Simulation summary

With r2SCAN, we obtain for Ru3MoNb4 (Pmmm) a resistivity times mean free path along worst axis of 16.2 ×10⁻¹⁶ Ω m² and a spin polarisation of current of 1 %.